Computed values

- beta1-NiZn: r2SCAN formation energy from the elements -0.24 eV atom⁻¹
- SrCaHf2O6 [Imm2]: r2SCAN formation energy from the elements -3.63 eV atom⁻¹
- Fr4RhO4 [C2/m, no. 12]: r2SCAN+rVV10 formation energy from the elements -1.26 eV atom⁻¹
- Hf2Co7 [Fmmm, no. 69]: r2SCAN formation energy from the elements -0.20 eV atom⁻¹
- La7CoAu2 [C2/c, no. 15]: r2SCAN formation energy from the elements -0.31 eV atom⁻¹
- Ca2Ni3GaAs4 [P-4m2]: r2SCAN formation energy from the elements -0.64 eV atom⁻¹
- BaLaAgSeS2 [Cmcm]: r2SCAN+rVV10 formation energy from the elements -1.90 eV atom⁻¹
- La2CoAu [R-3m, no. 166]: r2SCAN formation energy from the elements -0.29 eV atom⁻¹